DFT results

Crystal; System; Theory; Remark; Result
bare (110)-oriented Mo; band of the umbrella of CH3 bonded to N (2 modes per cell) at the reacting site before the step NMe2* → NMe* + CH3* (earlier: NMe2 is adsorbed alone), 1.1 nm² cell; r²SCAN+rVV10; such values missed their lab check in r2SCAN+rVV10; "minimum harmonic wavenumber among the band's modes 1419 cm⁻¹; maximum harmonic wavenumber among the band's modes 1448 cm⁻¹"
bare (0001)-oriented Ru; band of the torsion of CH3 bonded to N (6 modes per cell) at the reacting site after the step Ti(NMe2)4 → Ti(NMe2)3* + NMe2*, 1.0 nm² cell; r²SCAN+rVV10; "such values missed their lab check in r2SCAN+rVV10; the product may have lower forms"; "minimum harmonic wavenumber among the band's modes 300 cm⁻¹; maximum harmonic wavenumber among the band's modes 377 cm⁻¹"
α-cristobalite SiO2(101) slab bearing 4.9 single silanols (≡Si-OH) per square nanometer of surface; band of the Si-O stretch of OH bonded to Mg and Si (3 modes per cell) at the reacting site after the step Mg-O-H* + HfCl4 → Mg-O-HfCl3* + HCl (earlier: MgCp2 binds at O-H and loses Cp as CpH, then H2O replaces the grafted group's Cp with OH, releasing CpH), 1.6 nm² cell; r²SCAN+rVV10; "such values missed their lab check in r2SCAN+rVV10; the product may have lower forms"; "minimum harmonic wavenumber among the band's modes 879 cm⁻¹; maximum harmonic wavenumber among the band's modes 902 cm⁻¹; ν̃_harm (E ⊥ surface) 899 cm⁻¹; ν̃_harm for in-plane polarised light 883 cm⁻¹"
hydroxylated hexagonal La2O3(0001), with 10.0 OH per nm²; "band of the rock of CH3 bonded to Si (the higher in wavenumber of 2 such; 3 modes per cell) at the reacting site after the step O-H* + SiMe3(NMe2) → O-SiMe3* + HNMe2, 1.2 nm² cell"; r²SCAN+rVV10; "such values missed their lab check in r2SCAN+rVV10; one of several forms of this termination; the product may have lower forms"; "minimum harmonic wavenumber among the band's modes 820 cm⁻¹; maximum harmonic wavenumber among the band's modes 836 cm⁻¹"
H-terminated Si(100)-(2×1) (one H per dimer atom); "band of the skeletal bend at C bonded to two C and O (mixed with the skeletal bend at Ir bonded to four O and Si; the 4th highest in wavenumber of 4 such; 2 modes per cell) at the reacting site after the step Si-H* + Ir(acac)3 → Si-Ir(acac)2* + Hacac, 1.2 nm² cell"; r²SCAN+rVV10; the product may have lower forms; "minimum harmonic wavenumber among the band's modes 424 cm⁻¹; maximum harmonic wavenumber among the band's modes 454 cm⁻¹"
bare (111)-oriented Al; "band of the bend of CH bonded to two C and Ru (the 6th highest in wavenumber of 6 such; 3 modes per cell) at the reacting site after the step RuCp2 → Ru(C5H5)* + C5H5*, 1.1 nm² cell"; r²SCAN+rVV10; "such values missed their lab check in r2SCAN+rVV10; the product may have lower forms"; "minimum harmonic wavenumber among the band's modes 794 cm⁻¹; maximum harmonic wavenumber among the band's modes 816 cm⁻¹"
bare Ir(111); "band of the antisymmetric Si-C stretch of CH3 bonded to Si (mixed with the rock of CH3 bonded to Si; 2 modes per cell) at the reacting site before the step SiMe3* → SiMe2* + Me* (earlier: SiMe3(NMe2) dissociates at its bond to NMe2), 1.0 nm² cell"; r²SCAN+rVV10; such values missed their lab check in r2SCAN+rVV10; "minimum harmonic wavenumber among the band's modes 656 cm⁻¹; maximum harmonic wavenumber among the band's modes 676 cm⁻¹"
hydroxylated monoclinic ZrO2(001) slab carrying 7.5 bridging OH groups per square nanometer; "band of the bend of OH bonded to two Zr (the 3rd highest in wavenumber of 3 such; 3 modes per cell) at the reacting site before the step O-H* + MoO2Cl2 → O-MoO2Cl* + HCl, 1.1 nm² cell"; r²SCAN+rVV10; "such values missed their lab check in r2SCAN+rVV10; less sure, as it couples to atoms that were held"; "minimum harmonic wavenumber among the band's modes 572 cm⁻¹; maximum harmonic wavenumber among the band's modes 594 cm⁻¹"
hydroxylated (0001) surface of α-Al2O3 at a bridging OH coverage of 15.3 nm⁻²; band of the bend of OH bonded to two Al (2 modes per cell) at the reacting site before the step O-H* + O-Hf(OH)3* → (O)2Hf(OH)2* + H2O (earlier: HfCl4 binds at O-H and loses Cl as HCl, then H2O replaces the grafted group's Cl with OH, releasing HCl (three times)), 1.4 nm² cell; r²SCAN+rVV10; such values missed their lab check in r2SCAN+rVV10; "minimum harmonic wavenumber among the band's modes 974 cm⁻¹; maximum harmonic wavenumber among the band's modes 1001 cm⁻¹"
bare Ag(111); band of the antisymmetric C-H stretch of CH3 bonded to Si (6 modes per cell) at the reacting site after the step SiMe3(NMe2) → SiMe3* + NMe2*, 1.2 nm² cell; r²SCAN+rVV10; "such values missed their lab check in r2SCAN+rVV10; the product may have lower forms"; "minimum harmonic wavenumber among the band's modes 3057 cm⁻¹; maximum harmonic wavenumber among the band's modes 3086 cm⁻¹"
β-Si3N4(0001) with 6.0 NH2 and 6.0 NH per nm²; "band of the rock of CH3 bonded to C (mixed with the C-C stretch of CH3 bonded to C; 2 modes per cell) at the reacting site after the step N-H* + Ru(EtCp)(dmpd) → N-Ru(EtCp)* + Hdmpd (dmpd = 2,4-dimethylpentadienyl), 1.5 nm² cell"; r²SCAN+rVV10; "such values missed their lab check in r2SCAN+rVV10; the product may have lower forms"; "minimum harmonic wavenumber among the band's modes 1067 cm⁻¹; maximum harmonic wavenumber among the band's modes 1084 cm⁻¹"
Ge(111) slab with a single H atom adsorbed on every top-layer atom; band of the antisymmetric C-H stretch of CH3 bonded to Si (6 modes per cell) at the reacting site after the step Ge-H* + SiMe3(NMe2) → Ge-SiMe3* + HNMe2, 1.2 nm² cell; r²SCAN+rVV10; the product may have lower forms; "minimum harmonic wavenumber among the band's modes 3086 cm⁻¹; maximum harmonic wavenumber among the band's modes 3110 cm⁻¹"
bare W(110); "band of the C-H stretch of CH3 bonded to N (the lower in wavenumber of 2 such; 2 modes per cell) at the reacting site after the step SiMe3(NMe2) → SiMe3* + NMe2*, 1.1 nm² cell"; r²SCAN+rVV10; "such values missed their lab check in r2SCAN+rVV10; the product may have lower forms"; "minimum harmonic wavenumber among the band's modes 2863 cm⁻¹; maximum harmonic wavenumber among the band's modes 2884 cm⁻¹"
4H-SiC(0001) surface with each topmost Si atom terminated by one H; "band of the antisymmetric C-H stretch of CH3 bonded to N (the highest in wavenumber of 3 such; 3 modes per cell) at the reacting site after the step Si-H* + Hf(NMe2)4 → Si-Hf(NMe2)3* + HNMe2, 1.0 nm² cell"; r²SCAN+rVV10; the product may have lower forms; "minimum harmonic wavenumber among the band's modes 3110 cm⁻¹; maximum harmonic wavenumber among the band's modes 3115 cm⁻¹"
hydroxylated bixbyite Y2O3(111), with 3.1 bridging OH per nm²; "band of the antisymmetric Si-C stretch of CH3 bonded to Si (mixed with the rock of CH3 bonded to Si; 2 modes per cell) at the reacting site after the step O-H* + SiMe3(NMe2) → O-SiMe3* + HNMe2, 1.9 nm² cell"; r²SCAN+rVV10; "such values missed their lab check in r2SCAN+rVV10; the product may have lower forms"; "minimum harmonic wavenumber among the band's modes 663 cm⁻¹; maximum harmonic wavenumber among the band's modes 682 cm⁻¹"
GaN(10-10) with 1 ML NH2 atop surface Ga and 1 ML H atop surface N (one per site); band of the symmetric N-H stretch of weakly hydrogen-bonded NH2 bonded to Ga (2 modes per cell) at the reacting site before the step N-H* + SiMe3(NMe2) → N-SiMe3* + HNMe2, 1.0 nm² cell; r²SCAN+rVV10; -; "minimum harmonic wavenumber among the band's modes 3394 cm⁻¹; maximum harmonic wavenumber among the band's modes 3402 cm⁻¹"